First-principles data

Formula	Space group	System	Method	Density of states N(E) averaged over approximately E_F ± 0.2 eV [states/eV per atom]	DOS spin polarization near E_F [%]	Largest local spin magnetic moment μ_spin [μB]
PdNiCu2	R-3m	(10-10) surface, 6.7 Å film	DFT-r2SCAN	0.713	-43.81	0.876